In4P2AsSb (space group Pmm2)
functional: GGA-PBEsol
energy of formation: -0.1 eV/atom

sudovikovite (PtSe2), 2D slab, 1-layer slab
functional: rev-vdW-DF2
energy of formation: -0.3 eV/atom

monoclinic YAl3N4 (space group Cm, No. 8)
functional: GGA-PBE
energy of formation: -1.2 eV/atom

monoclinic KNaTiO3 (space group C2/c, No. 15)
functional: AM05
energy of formation: -2.5 eV/atom

C49-TiSi2
functional: PET-OMat-S (machine-learned potential)
energy of formation: -0.6 eV/atom
experiment: TiSi2 (Fddd): formation enthalpy = -42.9 kcal/mol (298 K)

KTiSe2 (space group R3m)
functional: GGA-PBEsol
energy of formation: -1.2 eV/atom

L11 NiCu (space group R-3m)
functional: DFT-LDA
remark: doubtful: it includes the strain energy of another functional's geometry
energy of formation: 0.0 eV/atom

Si3CGe2 (space group Imm2)
functional: GGA-PBEsol
remark: doubtful: it includes the strain energy of another functional's geometry
energy of formation: 0.2 eV/atom

rhombohedral Ga2Al3As4Sb (space group R3m, No. 160)
functional: PBE+D3
remark: doubtful: it includes the strain energy of another functional's geometry
energy of formation: -0.4 eV/atom

TaHfSe4 (space group P2/m), sheet, 1 layer
functional: DFT-LDA
remark: doubtful: it includes the strain energy of another functional's geometry
energy of formation: -1.0 eV/atom

YInSc3AlN6 (space group Cm)
functional: PET-OMat-S (machine-learned potential)
energy of formation: -1.4 eV/atom

orthorhombic MgCd2ZnS2O2 (space group Amm2, No. 38)
functional: SevenNet-l3i5 (machine-learned potential)
energy of formation: -1.2 eV/atom

rhombohedral Li2TaNbO6 (space group R-3, No. 148)
functional: SevenNet-l3i5+D3(BJ) (machine-learned potential)
energy of formation: -2.6 eV/atom

ZnSiTe3 (space group R3m)
functional: SevenNet-l3i5 (machine-learned potential)
remark: doubtful: it includes the strain energy of another functional's geometry
energy of formation: 0.0 eV/atom

WMo2S2Se4 (space group Cm), sheet, 1 layer
functional: PET-OMAD-S+D3(BJ) (machine-learned potential)
energy of formation: -0.6 eV/atom

In2Ga2MgCdO8 (space group Cm)
functional: GGA-PBEsol
energy of formation: -1.8 eV/atom

cubic CsPbCl3 (space group Pm-3m)
functional: GGA-PBE
energy of formation: -1.6 eV/atom

PdSeS (space group Pca21)
functional: GGA-PBE
remark: doubtful: it includes the strain energy of another functional's geometry
energy of formation: -0.2 eV/atom

RhPtAl2 (space group P4/mmm)
functional: PET-OMAD-S (machine-learned potential)
energy of formation: -1.0 eV/atom

rhombohedral ScInGaAlSe6 (space group R3, No. 146)
functional: GGA-PBEsol
energy of formation: -0.8 eV/atom

trigonal InGaNAs (space group P3m1, No. 156)
functional: PBE+D3(BJ)
remark: doubtful: it includes the strain energy of another functional's geometry
energy of formation: -0.1 eV/atom

orthorhombic PdNiSi2 (space group Pmc21, No. 26)
functional: GGA-PBEsol
remark: doubtful: it includes the strain energy of another functional's geometry
energy of formation: -0.6 eV/atom

tetragonal Hf4ZrN5 (space group I4/mmm, No. 139)
functional: GGA-PBEsol
energy of formation: -2.0 eV/atom

trigonal Hg2Zn2S3Se (space group P3m1, No. 156)
functional: GGA-PBE
energy of formation: -0.4 eV/atom